Simulation summary

Task: estimate the BEEF-vdW result for ZrV2S [Cmcm].
Answer: formation energy -0.7 eV/atom

Q: What does LDA give for InAuSn [I4/mmm] (remark: doubtful: it includes the strain energy of another functional's geometry)?
A: The formation energy is 0.0 eV/atom.